Computed values

dried amorphous SiO2, with strained, exposed Si and 1.4 free OH per nm², reaction AsH3 → AsH2* + H* (opening one of the surface's Si-O bonds), 1.45 nm² cell / r2SCAN+rVV10 (remark: this method missed its lab check on barriers; one patch of a glass that a learned potential made; the slab has a lower form) / activation barrier from the adsorbed state: 1.31 eV / ΔE‡ relative to the separated reactants: 0.90 eV
aminated (001) surface of monoclinic HfO2, with 3.8 bridging NH2 and 3.8 bridging OH per nm², etch step *Hf + *OH + HCl(g) + H2O(g) → *Hf-Cl + H2O(g) + H2O(g) (HCl turning OH into H2O, with H2O as the proton's relay), surface unit cell of 1.06 nm² / RPBE//r2SCAN+rVV10 (remark: not checked against measurements; a barrierless path may exist; the surface is metastable, as it has a lower form) / activation energy from the adsorbed state: 0.20 eV / saddle-point energy relative to the separated reactants: 0.24 eV
(2×1) Si(100) with one chlorine atom chemisorbed on each atom of the surface dimers, etch step (*Si)2(*SiCl)Si• + SF6(g) → (*Si)2(*SiCl)SiF + SF5(g) (the dangling bond taking F from SF6), 1.18 nm² supercell / rev-vdW-DF2//r2SCAN+rVV10 (remark: r2SCAN+rVV10 missed its lab check on barriers; semilocal DFT tends to lower or remove radicals' barriers) / activation energy from the adsorbed state: 0.10 eV / saddle-point energy relative to the separated-reactant asymptote: -0.11 eV / activation energy of the reverse reaction starting from the adsorbed products: 1.74 eV / maximum energy increase from any state to any later state along the reaction path, counting desorption: 0.27 eV
otherwise clean Si(001)-2×1, with one Ge atom just under the site, reaction SiH2* → SiH* + H* (decomposition of an adsorbed fragment; the group's H moves to a surface Si atom that is two bonds from its site) bridging the two atoms of one dimer (Si and Si), 2.36 nm² cell / r2SCAN+rVV10 (remark: this method missed its lab check on barriers; the path was followed in a higher electronic state) / activation energy: 1.07 eV / backward reaction barrier: 1.01 eV
amorphous Si3N4 with 4.3 NH2 and 4.3 NH per nm², carrying the product of Ru(chd)(CO)3 → Ru(chd)(CO)2* + CO, reaction Ru(chd)(CO)2* + H2 → Ru(chd)(CO)(H2)* + CO (with the co-reactant's H-H bond parted), 1.16 nm² surface unit cell / r2SCAN+rVV10 (remark: not checked against measurements; a lower path may exist; its edge-sharing tetrahedra may be unusually reactive; one patch of a glass that a learned potential made; the slab has a lower form) / activation barrier from the adsorbed state: 1.80 eV / ΔE‡ relative to the separated reactants: 1.61 eV